1. monoclinic Nb₃Mo₄ [C2/m]: MACE-MPA-0 (machine-learned potential) Hill-averaged shear modulus GH 85.11 GPa, Young's modulus (Voigt–Reuss–Hill average) 230.4 GPa, VRH Poisson's ratio 0.354, isotropic aggregate VP 6.307 km/s, transverse acoustic velocity vT in polycrystalline form 3.000 km/s, Debye temperature (elastic) 393.7 K
2. tetragonal GeC₃ [P-4m2]: GFN1-xTB (tight binding) Hill-averaged shear modulus GH 201.2 GPa, Young's modulus (Voigt–Reuss–Hill average) 490.6 GPa, VRH Poisson's ratio 0.219, isotropic aggregate VP 10.34 km/s, transverse acoustic velocity vT in polycrystalline form 6.201 km/s, Debye temperature (elastic) 996.0 K
3. trigonal B₆N₃AsP₂ [P31m]: PET-OMat-S (machine-learned potential) Hill-averaged shear modulus GH 146.5 GPa, Young's modulus (Voigt–Reuss–Hill average) 353.2 GPa, Γ-point frequency of the computational cell's topmost phonon branch 949.0 cm^-1, enthalpy of mixing ΔH_mix from the P3m1 end members B₂NP and B₂NAs 0.037 meV atom⁻¹, VRH Poisson's ratio 0.206, Vickers hardness (empirical model) 22.12 GPa
4. orthorhombic Zn₂SeO [Cmmm]: PBE Hill-averaged shear modulus GH 26.10 GPa, Young's modulus (Voigt–Reuss–Hill average) 70.10 GPa, Γ-point frequency of the computational cell's topmost phonon branch 469.6 cm^-1, enthalpy of mixing ΔH_mix from the P42/mnm end members ZnO and ZnSe 76.65 meV atom⁻¹, VRH Poisson's ratio 0.343, isotropic aggregate VP 4.595 km/s
5. monoclinic Sc₄O₃Se₂S [C2]: SevenNet-l3i5 (machine-learned potential) Hill-averaged shear modulus GH 27.54 GPa, Young's modulus (Voigt–Reuss–Hill average) 75.49 GPa, Γ-point frequency of the computational cell's topmost phonon branch 409.8 cm^-1, enthalpy of mixing ΔH_mix from the R32 end members Sc₄O₃S₃ and Sc₄O₃Se₃ 0.003 meV atom⁻¹, VRH Poisson's ratio 0.370, isotropic aggregate VP 5.730 km/s
6. hexagonal Ag₄Al₃In [P-6m2]: PET-OMAD-S (machine-learned potential) Hill-averaged shear modulus GH 21.48 GPa, Young's modulus (Voigt–Reuss–Hill average) 59.71 GPa, C11 109.3 GPa, C12 66.17 GPa, C13 86.37 GPa, C33 135.8 GPa
7. trigonal Be₃Zn₃Se₃TeS₂ [P31m]: MACE-MPA-0 (machine-learned potential) Hill-averaged shear modulus GH 33.78 GPa, Young's modulus (Voigt–Reuss–Hill average) 86.63 GPa, Γ-point frequency of the computational cell's topmost phonon branch 484.3 cm^-1, VRH Poisson's ratio 0.282, isotropic aggregate VP 5.018 km/s, transverse acoustic velocity vT in polycrystalline form 2.763 km/s
8. rhombohedral CdMnSeTe [R3m]: PBEsol (remark: not the ground state) Hill-averaged shear modulus GH 13.90 GPa, Young's modulus (Voigt–Reuss–Hill average) 37.91 GPa, C11 72.33 GPa, C12 40.18 GPa, C13 32.03 GPa, C33 67.39 GPa